Relaxed structures from a DFT study of the aqueous cleavage of the Si-O bond of Si(OH)2F-OSi(OH)3 (a cluster model of SiO2) by HF; 3 further explicit waters

They can include metastable forms and fragments. Learned potentials proposed many of the starting structures.

The reactants' complex (2 F, 12 H, 9 O and 2 Si atoms, singlet), relaxed in B3LYP-D4 in a continuum of water:
25
pbc="F F F"
O -0.276 -0.077 1.872
Si 1.035 0.829 1.516
O 0.583 2.352 1.166
O 2.007 0.847 2.822
O 1.813 0.168 0.236
Si 1.831 -0.609 -1.171
O 1.465 -2.175 -1.056
O 0.871 0.234 -2.192
F 3.33 -0.56 -1.74
F -2.748 -1.574 -0.665
O -0.561 -2.485 0.664
O -0.835 2.193 -1.183
O -2.498 0.609 0.293
H -0.327 -1.017 1.556
H 0.072 2.468 0.328
H 2.805 1.397 2.817
H 0.714 -2.418 -0.448
H 0.654 -0.128 -3.065
H -2.036 1.22 -0.335
H -1.406 -2.321 0.187
H -0.681 -3.31 1.16
H -0.268 1.583 -1.706
H -1.058 2.932 -1.769
H -2.657 -0.61 -0.283
H -1.829 0.451 0.997
